compound, system, functional, remark, anharmonic frequency (Morse estimate) [1/cm]
amorphous SiO2 with 4.1 OH/nm², "band of the O-H stretch of hydrogen-bonded OH bonded to Si (the lower in wavenumber of 2 such; one mode per cell) at the reacting site before the step O-H* + SiMe3(NMe2) → O-SiMe2(NMe2)* + CH4, 1.5 nm² cell", r2SCAN+rVV10, "such values missed their lab check in r2SCAN+rVV10; one small patch, and a learned potential made the glass; rough for a hydrogen-bonded group", 3197